optB88-vdW predicts that a (11-20)-oriented surface of Co3AgCu2 (#156) (5.1 Å film) (remark: doubtful: it includes the strain energy of another functional's geometry) has an E_surf of 2.0 J m⁻².
HISS gives the (100) surface of KNaGdTaO5 (P4/nmm) (8.5 Å film) (remark: doubtful: it includes the strain energy of another functional's geometry) an E_surf of 0.8 J m⁻².
HSE06 gives a (001)-oriented surface of ZrTa8Nb2 (#12) (14.3 Å film) (remark: doubtful: it includes the strain energy of another functional's geometry) an E_surf of 2.6 J m⁻².
r²SCAN+SOC predicts that a (11-20)-oriented surface of BaSrPtZn (#160) (8.9 Å film) (remark: doubtful: it includes the strain energy of another functional's geometry) has an E_surf of 0.6 J m⁻².
r2SCAN predicts that the (0001) surface of D024 ZrPt3 (P63/mmc) (6.9 Å film) has an E_surf of 2.0 J m⁻².
HSEsol predicts that a (010)-oriented surface of PdGa3Sn (#11) (3.9 Å film) (remark: doubtful: it includes the strain energy of another functional's geometry) has an E_surf of 0.8 J m⁻².
r2SCAN gives the (010) surface of Pb2HgS3 (C2/m) (14.8 Å film) an E_surf of 0.2 J m⁻².
MACE-MPA-0 (machine-learned potential) gives a (100)-oriented surface of YTaO4 (#31) (7.1 Å film) an E_surf of 0.8 J m⁻².
r²SCAN+rVV10 gives a (110)-oriented surface of MgTiCuIn (#99) (4.3 Å film) an E_surf of 1.3 J m⁻².
HSE06 predicts that a (100)-oriented surface of Ba2SrAg (#62) (12.7 Å film) (remark: doubtful: it includes the strain energy of another functional's geometry) has an E_surf of 0.4 J m⁻².
BLYP gives a (0001)-oriented surface of NiSn3 (#176) (7.9 Å film) (remark: doubtful: it includes the strain energy of another functional's geometry) an E_surf of 0.2 J m⁻².
PBEsol gives a (100)-oriented surface of Cd2OSe (#62) (6.0 Å film) an E_surf of 0.3 J m⁻².